DFT results

Si2N2O [Cmc21], vacancy of O next to a vacancy of O, charge +1, spin 1/2, about Cs symmetry, nucleus: N with 3 Si at 1.70 to 1.75 Å, 1.7 Å from the atom with the most spin, mean of 2 alike
functional: HSE06
remark: this charge is never the stable one
smallest-magnitude principal value of the ¹⁴N hyperfine tensor: 14.3 MHz
¹⁴N HFC principal value A<sub>ii</sub> (second largest in magnitude): 14.5 MHz
principal ¹⁴N hyperfine coupling constant of largest magnitude: 23.0 MHz
core spin-polarisation contribution to the ¹⁴N Fermi contact term: -2.45 MHz

bare monoclinic HfO2(-111), ligand transfer O* + CF4 → O-CF3* + F*, which hands F to a top Hf atom (originally bonded to 6 O), 1.31 nm² cell
functional: HSE06-D3(BJ)//r2SCAN+rVV10
remark: not checked against measurements
energy barrier from the adsorbed state: 2.26 eV
E<sub>TS</sub> relative to the separated reactants: 1.98 eV
reverse activation barrier, E<sub>a</sub>,rev: 4.05 eV
effective activation energy E<sub>a</sub>,eff (largest uphill climb from any state to a later one): 2.26 eV

breaking of the W-O bond in a cluster model of WO<sub>3</sub>, WO<sub>2</sub>(OH)-OWO<sub>2</sub>OH, on reaction with Cl⁻ in the aqueous phase, pathway other than the lowest located, new ligand first coordinates at the metal center, 3 additional waters treated explicitly, 1 molar etchant
functional: LC-ωPBE-D3(BJ)/SMD//B3LYP-D4
remark: this method missed its lab check; the metal has fewer neighbors than in many solids, so may react far more easily than its film; the metal may hold too few waters; ωB97M-V's barriers on metals are below measured ones; forms with a further bridge, which can be much lower, were left out
ΔG‡ at 25 °C (maximum rise in G from the reactants or any prior minimum): 64.1 kJ mol⁻¹

Ir(Me-amd)(CO)2 adsorbed on Al/Ir-terminated IrAl(110), Me-amd: N,N'-dimethylacetamidinate
functional: RPBE//rev-vdW-DF2
remark: the same calculation in rev-vdW-DF2 missed its lab check
E<sub>ads</sub> (negative if bound): -0.93 eV
reaction energy of formation from solid iridium and the gases CH<sub>4</sub>, NH<sub>3</sub>, H<sub>2</sub>O and H<sub>2</sub>: 8.76 eV

indium gallium zinc oxide (InGaZnO<sub>4</sub>) [P2/m, #10], defect pair of lithium incorporated on the zinc sublattice and fluorine incorporated on the oxygen sublattice (Li<sub>Zn</sub>–F<sub>O</sub>), Ga and Zn ordered in rows, charge +2, spin 1, on the O site with 3 In and 1 Zn at a mean 2.12 Å, about C1 symmetry, nucleus: Ga with 5 O at 1.85 to 2.09 Å, 1.97 Å from the atom with the most spin, mean of 2 alike
functional: PBEsol on HSE06 geometries
remark: the isotropic part lacks core polarization
⁶⁹Ga isotropic hyperfine coupling: -25.6 MHz
⁶⁹Ga anisotropic hyperfine parameter b (A∥ = a + 2b): 0.16 MHz

amorphous In-Ga oxide (In:Ga = 1:1), O atom (bonded to 1 In and 2 Ga; 3.95 Å from the defect) at interstitial H (charge +1; as a hydroxyl; nearest metals Ga at 2.4 Å, In at 2.7 Å, In at 2.8 Å, Ga at 3.1 Å and Ga at 3.3 Å)
functional: LAK on r2SCAN geometries
remark: such values missed their lab check; a learned potential made the glass
¹⁷O C_Q: 3.70 MHz

BO(a) → B(a) + O(a) dissociation step on the Si-terminated CoSi<sub>2</sub>(111) facet
functional: harmonic transition-state theory on rev-vdW-DF2
remark: this method missed its lab check on barriers; only an estimate, as no saddle converged
lg(k<sub>fwd</sub>/s⁻¹) at 200 °C: -8.5
lg(k<sub>fwd</sub>/s⁻¹) at 300 °C: -5.1
lg(k<sub>fwd</sub>/s⁻¹) at 400 °C: -2.7
log10(k<sub>rev</sub>/s⁻¹) at 300 °C, per site at unit coverages: 9.6

initially bare GaN(10-10) after substitution of 2.0 N per nm², each by 3 Cl, reaction N(surface) + 3 HCl(g) → 3 Cl(surface) + NH3(g), 0.99 nm² supercell
functional: r2SCAN+rVV10
remark: not checked against measurements
mean ΔE<sub>rxn</sub> from zero up to this coverage: -4.38 eV
mean differential reaction energy over the coverage step from 1.0 per nm² to this coverage: -4.10 eV

clean (100) surface of TiN, reaction [C2H5S]* + Ru(tmm)(CO)3 → [C2H5S]Ru(tmm)(CO)2* + CO (Ru(tmm)(CO)3 = tricarbonyl(trimethylenemethane)ruthenium) at a full inhibitor layer of ethanethiol (bound by EtSH → C2H5S* + ½ H2; 5.0 per nm²), surface cell area 1.78 nm²
functional: rev-vdW-DF2//r2SCAN+rVV10
remark: not checked against measurements; an unconfirmed saddle; other bonds change too
apparent activation energy relative to the separated reactants: 1.87 eV

Ag [Fm-3m], F trapped at a vacancy, F next to 12 Ag
functional: r2SCAN+rVV10 on rescaled r2SCAN geometries
remark: not checked against measurements
E<sub>b</sub> of interstitial F to the vacancy (no ZPE, E<sub>b</sub> > 0 for attraction): 1.42 eV

bixbyite diindium trioxide, defect pair of an interstitial hydrogen atom and zinc incorporated on the indium sublattice (H<sub>i</sub>–Zn<sub>In</sub>), charge +1, spin 1/2, on the In site with 6 O at a mean 2.19 Å, about C1 symmetry, nucleus: In with 6 O at 2.14 to 2.21 Å, 2.16 Å from the atom with the most spin
functional: r2SCAN on HSE06 geometries
indium-115 quadrupole coupling constant eQV_zz/h: -79.0 MHz
net spin within the atom's Voronoi cell: -0.009 electrons

monoclinic P21/c Hf<sub>0.5</sub>Zr<sub>0.5</sub>O<sub>2</sub> (001) film sandwiched between short-circuited Ru(0001) electrodes, 8 cation planes thick, ordered alloy, clamped to the polar phase's lattice, twofold axis a along the polar phase's long axis, hcp Ru strained to fit the film, abrupt single-domain model
functional: RPBE on r2SCAN+rVV10 geometries
remark: not checked against measurements; the electrode is strained by up to 5.9%
relative energy (same capacitor with a polar film = 0): -77 meV per formula unit
part of the energy relative to the polar capacitor that comes from the two interfaces and the field: -0.03 J/m²

a free-standing (100) film of 6 cation layers cut from polar orthorhombic (Pca21) ZrO2, polar axis c, 1×2 cell, bare, doped with 2 N for O and 1 O vacancy per 51 Å² cell, dopants in the outermost cation layer
functional: one-shot HSE06 on r2SCAN+rVV10 orbitals and geometries
remark: not checked against measurements; the doped film is only metastable
solution energy with NH<sub>3</sub> consumed and H<sub>2</sub>O released: 2.673 eV per N

gas-phase reaction of MoCl<sub>4</sub> with H<sub>2</sub> giving the oxidative-addition product MoH<sub>2</sub>Cl<sub>4</sub>
functional: CCSD(T)//ωB97X-D3(BJ)
remark: the same calculation in ωB97M-V missed its lab check on activation energies; part of the path wasn't followed, so the barrier may be higher; its basis overbinds saddles with such heavy atoms, so the barrier is probably too low
enthalpy change from the separated reactants to the singlet activated complex at 298 K: 185.1 kJ mol⁻¹

gas-phase dissociative electron attachment e⁻ + AlH(OMe) → AlH⁻ + OCH3
functional: B2GP-PLYP-D3(BJ)//ωB97X-D3(BJ)
remark: not checked against measurements
E<sub>th</sub> (thermochemical, 0 K): 3.38 eV

imidazole adsorbed on dried amorphous SiO2, with strained, exposed Si and 1.4 free OH per nm², non-dissociative adsorption, θ = 0.69 nm⁻²
functional: RPBE-D3//r2SCAN+rVV10
remark: the same calculation in r2SCAN+rVV10 missed its lab check; one small patch, and a learned potential made the glass; the surface is metastable, as it has a lower form
adsorption energy E<sub>ads</sub> (negative = exothermic): -1.74 eV

SiHMe3 adsorbed on a free monolayer of h-BN, non-dissociative adsorption, θ = 0.74 nm⁻²
functional: r2SCAN+rVV10
net charge of the adsorbed species by Bader partitioning: -0.01 e
adsorbate-induced shift of the vacuum level: 0.17 eV

bare Mo(110), N atom (bonded to 2 C and Si, and to Mo of the surface) of intact adsorbed SiMe3(NMe2), coverage 0.89 per nm²
functional: PBEsol ΔSCF on r2SCAN+rVV10 geometries
remark: not checked against measurements; at best metastable, as a reacted form is lower
N 1s BE shift from N attached to 2 C and one Si in TMSDMA vapor, after addition of the adsorbate-free substrate's work function: 0.59 eV

wurtzite AlN with Lu on 8.33% of the cation sites, (0001) film at 0% biaxial strain, one quasi-random Al44Lu4N48 cell, single domain
functional: PBEsol
remark: the same calculation in r2SCAN+rVV10 missed its lab check
piezoelectric strain coefficient d<sub>33</sub>,f of a clamped thin film, normal to the film plane: 5.88 pm/V

Zn-doped wurtzite Al<sub>0.67</sub>Sc<sub>0.33</sub>N with 6.25% cation substitution and compensating N vacancies on 2.08% of N sites, zero stress, one Al<sub>29</sub>Sc<sub>16</sub>Zn<sub>3</sub>N<sub>47</sub> special quasirandom structure (SQS), single-domain
functional: r2SCAN+rVV10
remark: not checked against measurements
elastic modulus C11: 287 GPa
elastic modulus C12: 141 GPa
elastic modulus C13: 126 GPa
elastic modulus C33: 197 GPa
elastic modulus C44: 90 GPa

Mo(CO)6 on AlN(0001) where each top Al atom carries either NH2 (three in four) or NH3 (one in four), 1.00 intact molecules per nm²
functional: r2SCAN+rVV10
remark: not checked against measurements; the slab has an unscreened polarization field
adsorption energy E<sub>ads</sub> (negative = exothermic): -0.46 eV

amorphous SiBCN network in which 8% of the atoms are hydrogen (simulation cell Si<sub>28</sub>B<sub>24</sub>N<sub>54</sub>C<sub>8</sub>H<sub>10</sub>), reaction Si-C + NH3 → Si-NH2 + H-C of one molecule with one Si-C bond, for one representative 1.82 Å Si–C bond, attacked Si coordinated by 3 N and 1 C, leaving C by 2 B and 2 Si, at 104°, 111° and 119° to the breaking bond
functional: r2SCAN+rVV10
remark: barely checked against measurements; the glass is a bond-switching model; other bonds change too; this glass's gap and easiest reactions may be those of defects; probably about 0.2 eV too low, to judge by coupled cluster on molecules
energy of the transition state with respect to the separated reactants (free molecule and glass): 8.97 eV
activation energy E<sub>a</sub> from the lowest-energy pre-reaction state at the bond: 0.65 eV

Si<sub>3</sub>N<sub>4</sub>/GaN structure with polar interfaces, N atom (bonded to 1 H at 1.01 Å and 2 Si at 1.71 Å; 5.5 Å into the amorphous Si3N4 from the interface at the Ga face (0001) of GaN) in a stack
functional: HSE06
remark: one small model of the interface
ground-state N partial charge from intrinsic atomic orbitals: -1.04 e

RuCp adsorbed on Ru(10-15)
functional: r2SCAN+rVV10//rev-vdW-DF2
remark: the same calculation in rev-vdW-DF2 missed its lab check
formation energy (reference species: Ru(s), CH<sub>4</sub>(g), H<sub>2</sub>(g)): 3.86 eV